DFT results

| formula | system | method | remark | net Bader charge of the adsorbate [e] | ΔΦ_ads [eV] | ω_max of the adsorbate (harmonic) [1/cm] |
|---|---|---|---|---|---|---|
| 1,3-C6H8 on CH2CHCHCH2-precovered Mo(110) (1.8 nm⁻²) | 1.12 nm² cell, chd: 1,3-cyclohexadiene | rev-vdW-DF2 | the layer has a lower arrangement that the search missed | -1.09 | -0.32 | 3045 |
| O2 adsorbed on Ir(211) precovered with 1.6 (EtCp) per nm² | 1.82 nm² cell | rev-vdW-DF2 | an adsorbed state may be short-lived; only a state on top of the layer, and a chemisorbed one may have been missed; it may split as it lands | -0.19 | 0.32 | 1356 |